Simulation summary

HSE06 run on wurtzite AlN [P63mc], Mo on Al's site, charge +1, spin 1, about C3v symmetry, nucleus: N with 4 Al at 1.87 to 1.90 Å, 4.27 Å from the atom with the most spin, mean of 6 alike finished: a_iso(¹⁴N) = 0.37 MHz, axial part b of the ¹⁴N hyperfine interaction (A∥ = a_iso + 2b) = 0.10 MHz, ¹⁴N NQCC = -0.07 MHz, net spin within the atom's Voronoi cell = 0.002 electrons, p-orbital spin population in the atom's PAW sphere = 0.001 electrons
r²SCAN run on one fluorine atom introduced into the amorphous TiN structure, in one cell, at the most stable site, with nearby atoms Ti 2.06, Ti 2.13, Ti 2.13 Å away (remark: a most stable site has a host atom moved to another place, and a lower one may have been missed; a learned potential made the glass) finished: lowest of the three local vibrational mode (LVM) frequencies of F in the frozen host = 224 1/cm, frequency of the second-lowest of the three fluorine vibrational modes with the host held fixed = 319 1/cm, ω_max of the three F vibrational modes in the frozen-host approximation = 397 1/cm
r2SCAN ΔSCF on HSE06 geometries run on Si3N4/Al0.25Ga0.75N (polar faces), Si atom (bonded to 3 N at 1.73 to 2.10 Å and 1 Ga at 2.53 Å; 2.5 Å from the defect's centre; 1.7 Å into the amorphous Si3N4 from the interface at the metal face (0001) of Al0.25Ga0.75N) at a Ga dangling bond (backed by three N) (charge -1; 0.5 Å into the Al0.25Ga0.75N from the interface at the metal face (0001) of Al0.25Ga0.75N) in a stack (remark: atoms' shifts narrowly missed their lab check; one small model of the interface; the defect has rebonded away from its first site; the frozen core made Si's shifts 12% too large in test molecules) finished: Si 2p core-level shift (CLS) referenced to the same atom in the defect-free cell = -1.48 eV
HSE06-D3(BJ)//r2SCAN+rVV10 run on bulk solid phase of YF3 [Pnma], etch reaction YF3(s) + 3 H(Me2amd)(g) → Y(Me2amd)3(g) + 3 HF(g) (Me2amd = N,N'-dimethylacetamidinate) (remark: only r2SCAN+rVV10 has a lab check's verdict) finished: ΔE_rxn per atom removed (overall reaction) = 5.37 eV